PBEsol on r2SCAN geometries predicts that a tantalum atom occupying an aluminum lattice site (Ta(Al)) in Ni2Al3 in P-3m1 (the lowest of the inequivalent sites, rich limits set by the pure elements or spontaneous vacancies, ignoring other compounds) (remark: not checked against measurements) has a heat of solution of bulk tantalum at the Ni-rich limit of 0.56 eV and a heat of solution of bulk tantalum at the Al-rich limit of 1.59 eV.
PBEsol on r2SCAN geometries gives an additional Fe atom in carbon-doped oxide (SiCOH) with one methyl per Si atom (charge -1, Fermi level at mid-gap, mean over cells' lowest sites) (remark: not checked against measurements; the glass is a bond-switching model) an E_sol vs. bulk Fe of 5.96 eV and a solution energy relative to a free Fe atom of 0.30 eV.
RPBE on r2SCAN geometries predicts that a rhenium atom occupying a niobium lattice site (Re(Nb)) in niobium nitride in P-6m2 (rich limits set by the pure elements or spontaneous vacancies, ignoring other compounds) (remark: not checked against measurements) has a heat of solution of bulk rhenium at the Nb-rich limit of 2.69 eV and a heat of solution of bulk rhenium at the N-rich limit of 0.78 eV.
r2SCAN+rVV10 gives one Kr atom in amorphous LaAlO3 network (at one cell's lowest site, centred 2.32 Å from the nearest atom of the undisturbed glass, closest contact Kr to O 2.80 Å) (remark: not checked against measurements; a learned potential made the glass; the energy may include a settling of the glass) a gas insertion energy E_ins (w.r.t. the free gas, negative for binding) of 0.85 eV and a ΔZPE of dissolution of 0.02 eV.
r2SCAN+rVV10 on r2SCAN geometries gives interstitially incorporated Mo in amorphous CaMgSi2O6 (charge +3, Fermi level at mid-gap, mean over cells' lowest sites) (remark: not checked against measurements; a learned potential made the glass) an E_sol vs. bulk Mo of 1.06 eV and a solution energy relative to a free Mo atom of -4.93 eV.
RPBE on r2SCAN geometries gives an interstitial rhenium atom (Re(i)) in tantalum diboride in P6/mmm (remark: not checked against measurements; it pushes an atom of B off its site) a Re defect formation energy (reference: elemental bulk Re) of 7.89 eV.
RPBE on r2SCAN geometries gives interstitially incorporated V in amorphous W64B20N16 (relaxed from the largest voids, mean over sites) (remark: not checked against measurements; a learned potential made the glass) an E_sol vs. bulk V of -0.36 eV.
RPBE on r2SCAN geometries predicts that Bi on Mo's site in Mo3Al in Pm-3n (remark: not checked against measurements) has a solution energy of Bi relative to bulk Bi and bulk Mo of 3.99 eV.
optB86b-vdW on r2SCAN geometries gives a rhodium atom occupying a carbon lattice site (Rh(C)) in titanium silicon carbide in P63/mmc (remark: not checked against measurements) a solution energy of Rh relative to bulk Rh and diamond of 4.87 eV.
PBEsol on rescaled r2SCAN geometries gives an interstitial boron atom (B(i)) in zirconium carbide in Fm-3m (most stable site, B next to 3 C and 1 Zr, B taken from α-rhombohedral B) (remark: not checked against measurements) a heat of solution without zero-point correction of 2.38 eV.
RPBE on r2SCAN geometries gives an interstitial gallium atom (Ga(i)) in titanium nitride in Fm-3m (remark: not checked against measurements) a Ga defect formation energy (reference: elemental bulk Ga) of 10.04 eV.
optB86b-vdW on r2SCAN geometries gives a potassium atom occupying a tantalum lattice site (K(Ta)) in Ta4N5 in I4/m (rich limits set by the pure elements or spontaneous vacancies, ignoring other compounds) (remark: not checked against measurements) a heat of solution of bulk potassium at the Ta-rich limit of 5.21 eV and a heat of solution of bulk potassium at the N-rich limit of 2.66 eV.